{"compound": "BaLiSi", "space_group": "P63/mmc, No. 194", "system": "keeping the BaZnSi lattice", "method": "DFT-PBEsol", "mean density of states in a window of roughly ±0.2 eV centred on EF [states/eV per atom]": 0.920}
{"compound": "ordered Sc3Te0.5Se0.5", "space_group": "Amm2, No. 38", "method": "LAK", "mean density of states in a window of roughly ±0.2 eV centred on EF [states/eV per atom]": 0.999}
{"compound": "Rh4CuAl5", "space_group": "P4/mmm, No. 123", "system": "ε_biax = -2.4% in the (001) plane", "method": "HSEsol", "remark": "doubtful", "mean density of states in a window of roughly ±0.2 eV centred on EF [states/eV per atom]": 0.153}
{"compound": "NiCu3Al", "space_group": "I4mm, No. 107", "method": "PBEsol+SOC", "mean density of states in a window of roughly ±0.2 eV centred on EF [states/eV per atom]": 0.438}
{"compound": "Sc2SiS", "space_group": "R-3m", "method": "optB88-vdW", "mean density of states in a window of roughly ±0.2 eV centred on EF [states/eV per atom]": 0.309, "average Fermi velocity [10⁵ m/s]": 4.337}
{"compound": "CeCuCd", "space_group": "P-62m", "method": "rMS-RPBEl", "mean density of states in a window of roughly ±0.2 eV centred on EF [states/eV per atom]": 2.151, "spin polarisation near the Fermi level [%]": 55.86, "max. atomic spin moment ms [μB]": 0.647}
{"compound": "ordered SrMg0.5Cd1.5", "space_group": "Cm, No. 8", "method": "hybrid DFT (HSE06)", "mean density of states in a window of roughly ±0.2 eV centred on EF [states/eV per atom]": 0.560}
{"compound": "MgCu2O3", "space_group": "Cmmm, No. 65", "method": "hybrid DFT (HSE06)", "mean density of states in a window of roughly ±0.2 eV centred on EF [states/eV per atom]": 0.280}
{"compound": "V3B4", "space_group": "Immm", "system": "+3% uniaxial strain along [001], other dimensions held", "method": "optB88-vdW", "mean density of states in a window of roughly ±0.2 eV centred on EF [states/eV per atom]": 0.441}
{"compound": "ordered Cd0.25Hg0.5Zn0.25Te", "space_group": "R3m, No. 160", "method": "DFT (LDA)", "mean density of states in a window of roughly ±0.2 eV centred on EF [states/eV per atom]": 0.489}
{"compound": "Nb3Ni2", "space_group": "P63/mmc, No. 194", "system": "applied [11-20]–[0001] shear of +3.38%", "method": "vdW-DF2", "mean density of states in a window of roughly ±0.2 eV centred on EF [states/eV per atom]": 1.292}
{"compound": "ScIrCoGe", "space_group": "F-43m, No. 216", "system": "under 15 GPa pressure", "method": "DFT-PBEsol", "mean density of states in a window of roughly ±0.2 eV centred on EF [states/eV per atom]": 0.356, "average Fermi velocity [10⁵ m/s]": 3.977, "spin polarisation near the Fermi level [%]": 67.88, "max. atomic spin moment ms [μB]": 0.903}
{"compound": "Hf8V", "space_group": "I4/mmm, No. 139", "system": "keeping the Ta8V lattice", "method": "DFT-PBEsol", "mean density of states in a window of roughly ±0.2 eV centred on EF [states/eV per atom]": 1.365}
{"compound": "PtNi2In4", "space_group": "R-3m", "system": "+3% uniaxial strain along [0001]", "method": "AM05", "mean density of states in a window of roughly ±0.2 eV centred on EF [states/eV per atom]": 0.533}
{"compound": "rock-salt LaSb", "space_group": "Fm-3m", "method": "hybrid DFT (HSE06)", "mean density of states in a window of roughly ±0.2 eV centred on EF [states/eV per atom]": 0.085}
{"compound": "Ta2GaC MAX phase", "space_group": "P63/mmc, No. 194", "system": "uniaxial [1-100] strain of +2.25%, laterally clamped", "method": "r²SCAN-L", "mean density of states in a window of roughly ±0.2 eV centred on EF [states/eV per atom]": 0.407}
{"compound": "MnPd2PtNi4", "space_group": "P4/mmm, No. 123", "method": "mBEEF", "mean density of states in a window of roughly ±0.2 eV centred on EF [states/eV per atom]": 0.884, "spin polarisation near the Fermi level [%]": -62.29, "max. atomic spin moment ms [μB]": 3.920}
{"compound": "TaNi2B4", "space_group": "Immm", "system": "at 3 GPa", "method": "hybrid DFT (HSE06)", "mean density of states in a window of roughly ±0.2 eV centred on EF [states/eV per atom]": 0.251}
{"compound": "BaPb5", "space_group": "P6/mmm", "system": "on the lattice of BaSn5", "method": "mBEEF", "remark": "doubtful", "mean density of states in a window of roughly ±0.2 eV centred on EF [states/eV per atom]": 0.429}
{"compound": "Fe2In3", "space_group": "P-3m1, No. 164", "method": "WC", "mean density of states in a window of roughly ±0.2 eV centred on EF [states/eV per atom]": 0.451, "spin polarisation near the Fermi level [%]": -43.45, "max. atomic spin moment ms [μB]": 2.308}
{"compound": "TiGa2", "space_group": "Cmmm, No. 65", "system": "uniaxial strain ε = +1.2% along [010]", "method": "WC", "mean density of states in a window of roughly ±0.2 eV centred on EF [states/eV per atom]": 0.426}
{"compound": "Ba2HfNbO6", "space_group": "Fm-3m, No. 225", "method": "HSE12", "mean density of states in a window of roughly ±0.2 eV centred on EF [states/eV per atom]": 0.170}
{"compound": "CeMnNiGe2", "space_group": "I-4m2, No. 119", "method": "r²SCAN+SOC", "mean density of states in a window of roughly ±0.2 eV centred on EF [states/eV per atom]": 1.125, "max. atomic spin moment ms [μB]": 3.545, "largest absolute orbital contribution to an atom's magnetic moment [μB]": 0.300}
{"compound": "Pt2In", "space_group": "P63/mmc, No. 194", "system": "ε_biax = +2% in the (0001) plane", "method": "TPSS", "mean density of states in a window of roughly ±0.2 eV centred on EF [states/eV per atom]": 0.378}
{"compound": "Hf2ZrCo", "space_group": "Cmc21, No. 36", "system": "uniaxial strain ε = -2.4% along [100]", "method": "DFT-PBEsol", "mean density of states in a window of roughly ±0.2 eV centred on EF [states/eV per atom]": 1.098, "total energy per atom referenced to zero strain [meV per atom]": 4.139, "uniaxial tensile stress (negative in compression) [GPa]": -3.099}
{"compound": "VNbCN", "space_group": "C2/m, No. 12", "method": "DFT (LDA)", "mean density of states in a window of roughly ±0.2 eV centred on EF [states/eV per atom]": 0.394}
{"compound": "MoCu2B4", "space_group": "Immm", "system": "+1.5% uniaxial strain along [010]", "method": "DFT (r2SCAN)", "mean density of states in a window of roughly ±0.2 eV centred on EF [states/eV per atom]": 0.538, "total energy per atom referenced to zero strain [meV per atom]": 1.418, "uniaxial tensile stress (negative in compression) [GPa]": 3.587}
{"compound": "Pb2CdTe3", "space_group": "I4/mmm", "system": "on the lattice of Hg2CdTe3", "method": "MS-PBEl", "mean density of states in a window of roughly ±0.2 eV centred on EF [states/eV per atom]": 0.190}
{"compound": "Al2Co7Ni", "space_group": "P3m1, No. 156", "system": "under 20 GPa pressure", "method": "DFT (r2SCAN)", "mean density of states in a window of roughly ±0.2 eV centred on EF [states/eV per atom]": 0.781, "spin polarisation near the Fermi level [%]": -56.83, "max. atomic spin moment ms [μB]": 1.854}
{"compound": "UPd2Al3", "space_group": "P6/mmm, No. 191", "expt.": "ordered moment = 0.85 μB (hexagonal, for U)", "method": "MS0", "remark": "not the ground state", "mean density of states in a window of roughly ±0.2 eV centred on EF [states/eV per atom]": 0.622, "spin polarisation near the Fermi level [%]": 43.28, "max. atomic spin moment ms [μB]": 2.157}
{"compound": "TaV7", "space_group": "I4/mmm", "system": "+4.5% shear strain between [001] and [100]", "method": "hybrid DFT (HSE06)", "mean density of states in a window of roughly ±0.2 eV centred on EF [states/eV per atom]": 1.242}
{"compound": "Zr4NiCu", "space_group": "I422, No. 97", "method": "rSCAN", "mean density of states in a window of roughly ±0.2 eV centred on EF [states/eV per atom]": 1.006}